According to DFT-PBEsol, NbGa (Cmcm) (-0.5% biaxial strain in the (010) plane) has an average electron speed at the Fermi level of 4.551 10⁵ m/s, a strain energy per atom of 0.850 meV per atom and a ⟨σ∥⟩ (tension positive) of -1.697 GPa.